First-principles data

crystal; space group; case; theory; remark; work function [eV]
ordered BiSbSe1.5Te1.5; -; neutral antisite Sb on the Te sublattice (Sb_Te) (6-fold site) in a sheet, 20-atom cell; DFT-LDA; doubtful; 5.38
NbW2Mo8; C2/m, monoclinic; (100) face, 11.2 Å film; r²SCAN; -; 3.91
PtFeO2; -; (11-20) thin film, about 8 Å thick (on the ordered crystal's own axes), with Ni for the outermost Fe; HSE; doubtful: the cells may be in different spin or electronic states, so their differences needn't come from the stated change; 4.41
MnAsSe4; C2/m, monoclinic; two-dimensional (2D) nanosheet, 2 layers; rVV10; -; 5.58